OH-terminated amorphous SiO₂ (4.1 OH nm⁻²), reaction O-[C4H12NSi]* + WCl5 → O-WCl4* + [C4H12NSi]Cl at a full inhibitor layer of bis(dimethylamino)dimethylsilane (bound by SiMe2(NMe2)2 + H* → SiC4H12N* + C2H7N; 2.1 per nm²), less one molecule per cell,, supercell area of 1.45 nm² by HSE06-D3(BJ)//r²SCAN+rVV10 (remark: not checked against measurements; one patch of a glass that a learned potential made; the reference layer relaxed to a lower form; the slab has a lower form) -> apparent activation energy relative to the separated reactants 1.30 eV, ΔE‡ (from the adsorbed state) 2.29 eV, ΔE_rxn (separated reactants → adsorbed products) -0.59 eV, overall reaction energy, separated reactants to separated products 0.43 eV